DFT results

GGA-PBEsol predicts that the Ba1 O6 Pb1 Sn2(100) surface in I-42m, no. 121 (film 5.8 angstroms in thickness) has a computed lowest direct band-gap energy E_dir of 2.017 eV. GGA-PBE predicts that neutral magnesium on the selenium site in kieserite-type MgH2SeO5 (36-atom supercell) has a net magnetic moment of the simulation cell (spin only) of 4 Bohr magnetons and a highest spin moment of any atom of 0.749 Bohr magnetons. GGA-PBE gives the Ag3 Pt1(111) surface in Pm-3m, no. 221 (film 4.6 angstroms in thickness) (remark: doubtful: it includes the strain energy of another functional's geometry) a surface energy σ of 0.90 J/m^2. GGA-PBEsol predicts that Ge1 O8 Si3 in P2/m, no. 10 has a unit-cell parameter a of 4.250 Å, a lattice parameter b of 2.731 Å, a c lattice constant of 8.525 Å and a β (conventional cell) of 90.26 deg. PBE+D3(BJ) predicts that Nb1 S1 Se3 Te4 W3 in Pm, no. 6 has an average distance from Se to its 3 nearest neighbors of 2.564 Å and an average distance from S to its 3 nearest neighbors of 2.423 Å. GGA-PBEsol predicts that Ge1 O4 Sn1 in Pmn21, no. 31 has a computed largest eigenvalue gap in the neighborhood of the Fermi level of 1.012 eV and a computed HOMO-LUMO energy gap ΔE_HL of 1.012 eV. GGA-PBEsol gives Bi substituting for Te in Mn3Se2Te in P-3m1 (1 in 6) an energy of substitution of 1.28 eV. GGA-PBEsol gives MnSb4 in P-1 a magnetic moment of 0.43 μ_B/atom.